Calculated properties

With r²SCAN with hybrid band edges, we obtain for an amorphous Si₀.₈Zr₀.₂O₂/4H-SiC stack (remark: a learned potential made the glass) a valence band offset (VBO, barrier for holes) of 3.14 eV.